DFT results

Compound; System; Functional; Normal kinetic energy of HCl at 28.3 fs [eV]; Normal kinetic energy of HCl at 56.8 fs [eV]; Normal kinetic energy of HCl at 89.8 fs [eV]; Normal kinetic energy of HCl at 128.8 fs [eV]; Normal kinetic energy of HCl at 170.8 fs [eV]; Normal kinetic energy of HCl at 220.3 fs [eV]
α-cristobalite SiO₂(101) with 4.9 single silanols per nm² after addition of 4.9 HCl per nm²; recoil ejection of HCl from the surface, one trajectory at 0 K in a 1.63 nm² cell, HCl (no covalent bonds to the surface, H 0.34 Å under the highest atom) recoiling as a whole along the outward normal with 0.6858 eV; r2SCAN molecular dynamics; 0.60; 0.48; 0.38; 0.29; 0.22; 0.17